First-principles data

Mg2CuGaTe4 (I-42m) by PET-OMAD-S (machine-learned potential) -> Voigt–Reuss–Hill shear modulus 15.65 GPa, E_VRH 41.83 GPa, elastic modulus C11 55.38 GPa, elastic modulus C12 34.79 GPa, elastic modulus C13 36.07 GPa, elastic modulus C33 58.41 GPa
RhAg (Pm-3m) by MS-PBEl -> cell volume per atom 16 Å^3/atom